Simulation summary

[DFT-r2SCAN] monoclinic zirconium oxide, interstitial F atom next to a F-on-O substitution (F_i–F_O), charge 0, on the O site with 3 Zr at 2.05 to 2.16 Å, atom: Zr with 6 O at 2.05 to 2.33 Å and 2 F at 2.31 to 2.44 Å, 2.3 Å from the defect: ground-state q_Bader(Zr) = 2.69 e, shift in the QTAIM atomic charge of Zr from its value in the defect-free crystal = 0.03 e